{"compound": "cubic GaAs", "system": "defect pair of an arsenic vacancy and beryllium incorporated on the gallium sublattice, charge -1, spin 1/2, about Cs symmetry, nucleus: As with 4 Ga at 2.44 to 2.49 Å, 2.49 Å from the atom with the most spin, mean of 2 alike", "method": "r2SCAN on HSE06 geometries", "remark": "this charge is never the stable one", "quadrupole coupling eQVzz/h of ⁷⁵As [MHz]": 26.6, "net spin on the atom (in its Voronoi cell) [electrons]": 0.058}